Q: What does DD-RSH-CAM give for Ge3Si (Pmma)?
A: The calculated largest E_g near the Fermi energy is 0.784 eV and the calculated electronic gap between occupied and empty levels is 0.784 eV.

Task: estimate the HSE06 result for MgCdZn2Te4 (Pm, no. 6).
Answer: calculated largest E_g near the Fermi energy 1.957 eV and calculated electronic gap between occupied and empty levels 1.957 eV